{"formula": "Mg2PdAu6", "sg": "C2/m", "xc": "r²SCAN", "main component V_zz of the EFG tensor at Mg [×10²¹ V/m²]": -0.29, "asymmetry parameter of the electric field gradient at Mg": 0.62, "Mg quadrupolar coupling magnitude [MHz]": 1.41, "highest NQR transition frequency for Mg [MHz]": 0.398, "main component V_zz of the EFG tensor at Pd [×10²¹ V/m²]": -5.53, "asymmetry parameter of the electric field gradient at Pd": 0.41}
{"formula": "ordered Hf₀.₅Zr₀.₅Ge", "sg": "Pmc2₁", "xc": "r²SCAN", "main component V_zz of the EFG tensor at Hf [×10²¹ V/m²]": -4.14, "asymmetry parameter of the electric field gradient at Hf": 0.20, "Hf quadrupolar coupling magnitude [MHz]": 337, "highest NQR transition frequency for Hf [MHz]": 72.0, "main component V_zz of the EFG tensor at Zr [×10²¹ V/m²]": -1.82, "asymmetry parameter of the electric field gradient at Zr": 0.33}
{"formula": "Cu2InGe", "sg": "P21/m", "xc": "r²SCAN", "main component V_zz of the EFG tensor at Cu [×10²¹ V/m²]": -3.61, "asymmetry parameter of the electric field gradient at Cu": 0.80, "Cu quadrupolar coupling magnitude [MHz]": 19.2, "highest NQR transition frequency for Cu [MHz]": 10.6, "main component V_zz of the EFG tensor at In [×10²¹ V/m²]": -4.54, "asymmetry parameter of the electric field gradient at In": 0.42}
{"formula": "Pr₄Si₂O₇Se₃", "sg": "I4₁/amd", "xc": "r²SCAN", "main component V_zz of the EFG tensor at Si [×10²¹ V/m²]": -2.74, "asymmetry parameter of the electric field gradient at Si": 0.92}
{"formula": "Al₂PtY", "sg": "Cmcm", "xc": "r²SCAN", "main component V_zz of the EFG tensor at Y [×10²¹ V/m²]": -9.04, "asymmetry parameter of the electric field gradient at Y": 0.77, "main component V_zz of the EFG tensor at Al [×10²¹ V/m²]": 2.16, "asymmetry parameter of the electric field gradient at Al": 0.14, "Al quadrupolar coupling magnitude [MHz]": 7.64, "highest NQR transition frequency for Al [MHz]": 2.28}
{"formula": "GaLaBa₂S₅", "sg": "Cmc2₁", "xc": "r2SCAN+rVV10", "main component V_zz of the EFG tensor at La [×10²¹ V/m²]": 3.67, "asymmetry parameter of the electric field gradient at La": 0.10, "La quadrupolar coupling magnitude [MHz]": 18.3, "highest NQR transition frequency for La [MHz]": 3.91, "main component V_zz of the EFG tensor at Ga [×10²¹ V/m²]": -6.24, "asymmetry parameter of the electric field gradient at Ga": 0.12}
{"formula": "Rh₆Fe₅Mn", "sg": "Cmmm", "xc": "r²SCAN", "main component V_zz of the EFG tensor at Mn [×10²¹ V/m²]": -0.11, "asymmetry parameter of the electric field gradient at Mn": 0.35, "Mn quadrupolar coupling magnitude [MHz]": 0.863, "highest NQR transition frequency for Mn [MHz]": 0.253}
{"formula": "NbAg₂CsBr₈", "sg": "P1̄", "xc": "r2SCAN+rVV10", "main component V_zz of the EFG tensor at Nb [×10²¹ V/m²]": 3.24, "asymmetry parameter of the electric field gradient at Nb": 0.72, "Nb quadrupolar coupling magnitude [MHz]": 25.1, "highest NQR transition frequency for Nb [MHz]": 4.00}
{"formula": "BiCuYb", "sg": "P6₃mc", "xc": "r²SCAN", "main component V_zz of the EFG tensor at Cu [×10²¹ V/m²]": 0.73, "asymmetry parameter of the electric field gradient at Cu": 0.00, "Cu quadrupolar coupling magnitude [MHz]": 3.90, "highest NQR transition frequency for Cu [MHz]": 1.95, "main component V_zz of the EFG tensor at Bi [×10²¹ V/m²]": 3.25, "asymmetry parameter of the electric field gradient at Bi": 0.00}
{"formula": "Ba3InGa4", "sg": "C2/m", "xc": "r²SCAN", "main component V_zz of the EFG tensor at In [×10²¹ V/m²]": 7.06, "asymmetry parameter of the electric field gradient at In": 0.69, "In quadrupolar coupling magnitude [MHz]": 132, "highest NQR transition frequency for In [MHz]": 21.1}
{"formula": "Mn5Co4Ru", "sg": "P4/mmm", "xc": "r²SCAN", "main component V_zz of the EFG tensor at Ru [×10²¹ V/m²]": -0.64, "asymmetry parameter of the electric field gradient at Ru": 0.00, "Ru quadrupolar coupling magnitude [MHz]": 7.11, "highest NQR transition frequency for Ru [MHz]": 2.13}
{"formula": "La12Fe2In3", "sg": "I4/mmm", "xc": "r²SCAN", "main component V_zz of the EFG tensor at Fe [×10²¹ V/m²]": -3.81, "asymmetry parameter of the electric field gradient at Fe": 0.00}
{"formula": "InCuY₂", "sg": "P4/mmm", "xc": "r²SCAN", "main component V_zz of the EFG tensor at In [×10²¹ V/m²]": -8.64, "asymmetry parameter of the electric field gradient at In": 0.00, "In quadrupolar coupling magnitude [MHz]": 161, "highest NQR transition frequency for In [MHz]": 26.9}
{"formula": "Ta₃FeS₆", "sg": "P6₃22", "xc": "r²SCAN", "main component V_zz of the EFG tensor at Fe [×10²¹ V/m²]": 13.3, "asymmetry parameter of the electric field gradient at Fe": 0.20, "main component V_zz of the EFG tensor at S [×10²¹ V/m²]": 3.14, "asymmetry parameter of the electric field gradient at S": 0.49, "S quadrupolar coupling magnitude [MHz]": 5.27, "highest NQR transition frequency for S [MHz]": 2.74}
{"formula": "PuInCs₂Br₆", "sg": "P2₁/c", "xc": "r2SCAN+U", "main component V_zz of the EFG tensor at Cs [×10²¹ V/m²]": -2.05, "asymmetry parameter of the electric field gradient at Cs": 0.68, "Cs quadrupolar coupling magnitude [MHz]": 0.170, "highest NQR transition frequency for Cs [MHz]": 0.035, "main component V_zz of the EFG tensor at In [×10²¹ V/m²]": 0.80, "asymmetry parameter of the electric field gradient at In": 0.14}
{"formula": "Y₄GeBiTe₂", "sg": "P2/m", "xc": "r2SCAN+rVV10", "main component V_zz of the EFG tensor at Ge [×10²¹ V/m²]": 1.06, "asymmetry parameter of the electric field gradient at Ge": 0.28, "Ge quadrupolar coupling magnitude [MHz]": 5.04, "highest NQR transition frequency for Ge [MHz]": 0.834, "main component V_zz of the EFG tensor at Bi [×10²¹ V/m²]": 3.82, "asymmetry parameter of the electric field gradient at Bi": 0.22}